1. Pb4S3Se [Pmmm], neutral Pb_i, 32-atom supercell, referenced to the pure elements: PET-OMat-S (machine-learned potential) (remark: doubtful: it includes the strain energy of another functional's geometry) formation energy 2.94 eV
2. Ba4SrIn6 [P-6m2], neutral V_In (5-fold site), 33-atom supercell, referenced to the pure elements: r2SCAN+rVV10 formation energy 1.31 eV
3. Ta4Cr3 [P6/mmm], neutral V_Ta (15-fold site), in the chromium-rich limit, using a cell of 28 atoms: MS0 (remark: doubtful: it includes the strain energy of another functional's geometry) formation energy 4.78 eV
4. In5Al2Sb7 [P1], neutral In vacancy (site 3 of 3), 42-atom cell, from the pure elements: AM05 (remark: doubtful: it includes the strain energy of another functional's geometry) formation energy 2.45 eV
5. TiIrSi [P31m], neutral V_Ti, 27-atom supercell, referenced to the pure elements: DFT-PBEsol formation energy 3.02 eV
6. cubic aluminum arsenide, neutral Al_As, in the aluminum-rich limit, using a cell of 54 atoms: DFT-r2SCAN (remark: doubtful) formation energy 2.84 eV
7. Mg2FeGa3 [P63/mmc], neutral Mg_Fe, 36-atom supercell, referenced to the pure elements: DFT-PBEsol formation energy 0.66 eV
8. HfSeTe [C2/m], neutral Te vacancy, 36-atom cell, from the pure elements: rVV10 formation energy 2.56 eV
9. Pt2CuIn [I4/mmm], neutral V_In, 32-atom supercell, referenced to the pure elements: DFT-r2SCAN formation energy 2.79 eV
10. MgPt9Al2 [P4/mmm], neutral V_Pt (site 1 of 4), 48-atom supercell, referenced to the pure elements: rev-vdW-DF2 (remark: doubtful: it includes the strain energy of another functional's geometry) formation energy 1.88 eV
11. Al5NP4 [I-4], neutral V_Al (next to 1 N), 30-atom supercell, referenced to the pure elements: DFT-HSE06 formation energy 5.27 eV
12. Ti2ZrMoC4 [R3m], neutral V_C (next to 3 Mo and 3 Zr), 32-atom supercell, referenced to the pure elements: BLYP (remark: doubtful: it includes the strain energy of another functional's geometry) formation energy -0.03 eV
13. Cd10SSe5Te4 [P1], neutral Cu interstitial, 40-atom cell, from the pure elements: N12 (remark: doubtful: it includes the strain energy of another functional's geometry) formation energy 1.31 eV
14. Pd5SnSe [P4/mmm], neutral Sn_Pd (11-fold site), 28-atom supercell, referenced to the pure elements: DFT-PBEsol formation energy 0.80 eV
15. MgAu5Ag2 [C2/m], neutral V_Mg, 32-atom supercell, referenced to the pure elements: PET-OMat-S (machine-learned potential) formation energy 1.94 eV
16. Ti3GeN [Cmcm], neutral V_Ti (14-fold site), 30-atom supercell, referenced to the pure elements: DFT-HSE06 (remark: doubtful: it includes the strain energy of another functional's geometry) formation energy 3.32 eV